interstitial Ge in amorphous ZrO2, mean over cells' lowest sites by r2SCAN+rVV10 on r2SCAN geometries (remark: not checked against measurements; a learned potential made the glass) → transition level above valence band (+4/+2) 2.26 eV
AlN(0001) with a 75:25 NH2/NH3 termination of the top Al atoms, one impact of a neutral 25 eV Ar atom, incident along the normal, aimed at a point 0.1 Å from the highest Al atom, on a line that passes 0.75 Å from H 0.6 Å above the top and 0.90 Å from H 0.5 Å above the top, slab at 0 K, depths below the host's highest atom, negative above it by r2SCAN molecular dynamics (remark: the total energy wasn't well conserved; one trajectory, not a mean) → kinetic energy of the projectile (at 1.2 fs) 25.02 eV, kinetic energy of the projectile (at 7.1 fs) 24.81 eV, kinetic energy of the projectile (at 13 fs) 22.74 eV, kinetic energy of the projectile (at 20.3 fs) 12.49 eV, kinetic energy of the projectile (at 32.4 fs) 2.32 eV, kinetic energy of the projectile (at 56.9 fs) 0.84 eV
gaseous RhHBrCl(CO)2 by ωB97X-D3(BJ) → dipole moment 0.33 D
hydroxylated α-Al2O3(0001), with 15.3 bridging OH per nm², band of the rock of CH3 bonded to Si (mixed with the bend of OH bonded to two Al; the highest in wavenumber of 3 such; 3 modes per cell) at the reacting site before the step O-SiMe3* + AlMe3 → O-AlMe2* + SiMe4 (earlier: SiMe3(NMe2) binds at O-H and loses NMe2 as HNMe2), 1.4 nm² cell by GGA-PBEsol (remark: such values missed their lab check in r2SCAN+rVV10) → harmonic wavenumber (intensity-weighted mean) 810 cm-1
a shorted capacitor of polar (Pca21) HfO2 (001) between Ti-ended TiN(111) electrodes, 8 cation planes thick, rock-salt TiN strained to fit the film, abrupt single-domain model, polarization counted from cubic fluorite, with 1/2 F added for each outermost cation at its top interface, at the bottom electrode by r2SCAN+rVV10 (remark: this method missed its lab check; includes any change in the interface's bonding) → change in the electron barrier on polarization switching (pointing away from the electrode minus toward it) -0.18 eV, effective screening length -0.016 Å
decomposition of Ni(CO)4* to Ni(CO)3* + CO* on C2H5-covered Al/Ni-terminated NiAl(110) at 4.3 C2H5/nm², 0.94 nm² cell by harmonic transition-state theory on optB88-vdW//rev-vdW-DF2 (remark: the same calculation in rev-vdW-DF2 missed its lab check on clean surfaces' barriers; the layer rearranges into a higher form than its reference, and a lower one may exist; may be too fast, as any rise to the separated fragments isn't counted) → log10 of the forward rate constant in s⁻¹ (200 °C) 10.9, log10 of the forward rate constant in s⁻¹ (300 °C) 11.2, log10 of the forward rate constant in s⁻¹ (400 °C) 11.3
monoclinic HfO2 [P21/c], Sc on Hf's site next to Ti on Hf's site, charge -1 by r²SCAN → Bader charge of O (one atom 4.0 Å from the defect's centre) -1.36 e, Bader charge of O (one atom 4.1 Å from the defect's centre) -1.33 e
single CH4 molecule on free-standing monolayer hexagonal BN with a four-ring, pyrene-like nanopore of 16 missing atoms, rimmed by 10 atoms each with one H, the relaxed defect's two sides differ, and one is called the upper by r2SCAN+rVV10 (remark: r2SCAN+rVV10 missed its lab check on the few such cases measured; the top lies outside the opening, and another way may avoid it) → barrier to pass through the sheet from its physisorption well on the way in from above 0.082 eV
MoH2Cp2 adsorbed on Mo(110) precovered with 4.6 NH per nm², 1.75 nm² cell by optB88-vdW//rev-vdW-DF2 (remark: the same calculation in rev-vdW-DF2 missed its lab check on clean surfaces; an adsorbate's ring lies on the surface, and has nearly left its metal; an adsorbed state may be short-lived; it may split as it lands) → change in adsorption energy from the clean surface (positive if weaker) 0.60 eV
amorphous SiOCN containing 11 atomic percent hydrogen (modeled as Si40O40N18C10H14), reaction Si-C + H2S → Si-SH + H-C of one molecule with one Si-C bond, at one 1.98 Å bond picked for a low transition state and for a low product, with the attacked Si bonded to 2 O, 1 N and 1 C, and the leaving C to 2 H and 2 Si at angles of 97°, 109° and 140° to the bond, with the molecule beside it, before it reacts by r2SCAN+rVV10 (remark: the glass is a bond-switching model) → distance from the attacked Si to the leaving C 1.97 Å, distance from the attacked Si to the molecule's S 3.59 Å, distance from the molecule's S to the transferred H 1.34 Å, distance from the leaving C to the transferred H 3.56 Å
the reaction SiH2I2* → SiH2I* + I* on Si-terminated IrSi(011) (axes b < a < c) precovered with 8.9 Cl per nm², 1.57 nm² cell by harmonic transition-state theory on rev-vdW-DF2 (remark: this method missed its lab check on clean surfaces' barriers; it may split as it lands; DFT didn't follow the whole path) → log10 of the forward rate constant in s⁻¹ (200 °C) 5.1, log10 of the forward rate constant in s⁻¹ (300 °C) 6.2, log10 of the forward rate constant in s⁻¹ (400 °C) 7.0
non-crystalline Ga-Zn oxide of metal composition Ga:Zn = 1:1, Zn atom (neighbours O at 1.97, 2.07, 2.08 and 2.22 Å; H at 1.65 Å; nearest metal Zn at 2.97 Å; 1.65 Å from the defect) at interstitial H (charge -1; as H on metal; nearest metals Zn at 1.7 Å, Zn at 1.8 Å, Ga at 3.0 Å, Ga at 3.1 Å and Ga at 3.1 Å) by LAK ΔSCF on r2SCAN geometries (remark: not checked against measurements; a learned potential made the glass; usually not the lowest form at this charge; without the cell's charged background, about 0.2 eV higher per unit of positive charge) → core-level Zn 2p binding-energy shift (relative to its element's mean in the defect-free film) -0.57 eV
reaction of adsorbed SiH4 with adsorbed F to form adsorbed SiH3 and adsorbed HF on the Si-terminated (110) facet of Mo5Si3 by r2SCAN+rVV10//rev-vdW-DF2 (remark: the same calculation in rev-vdW-DF2 missed its lab check; only an estimate, as no saddle converged) → activation barrier from the separately adsorbed reactants 1.51 eV
F_i in a-In-Zn-O (In:Zn = 2:1), at a site where it rests at charge -1 as a fluoride ion, with F bonded to Zn at 2.07 Å, Zn at 2.08 Å, Zn at 2.24 Å, Fermi level at the conduction band minimum, against ½F2 by r²SCAN (remark: a learned potential made the glass; not checked against measurements; one site in one model) → formation energy (charge -1) -2.79 eV
Ga dangling bond with two Sb and one O back-bond near the Al2O3/Ga-terminated GaSb(001) interface, 0.0 Å into the GaSb from interface 1, the upper cation-terminated (001) face of GaSb against Al2O3 by HSE06 (remark: one site in one model; a metastable level; this method failed its lab check on Si and SiC; includes rebonding) → vertical level above valence band of GaSb (charge 0 to +1) -0.22 eV, relaxation energy after the vertical transition (charge 0 to +1) 0.67 eV, mass-weighted displacement ΔQ between the charge states (+1/0) 9.7 amu^½ Å
Na2Si2O5 in non-crystalline form, one H2 molecule, at one cell's lowest site, centred 2.47 Å from the nearest atom of the undisturbed glass, closest contact H to O 2.36 Å, at rest by r2SCAN+rVV10 (remark: a learned potential made the glass; bonds of the glass change) → harmonic wavenumber of the guest with the glass held still (highest mode) 4250 cm-1, harmonic wavenumber of the guest with the glass held still (2nd highest mode) 630 cm-1, harmonic wavenumber of the guest with the glass held still (3rd highest mode) 590 cm-1, harmonic wavenumber of the guest with the glass held still (4th highest mode) 350 cm-1, harmonic wavenumber of the guest with the glass held still (5th highest mode) 250 cm-1, harmonic wavenumber of the guest with the glass held still (6th highest mode) 180 cm-1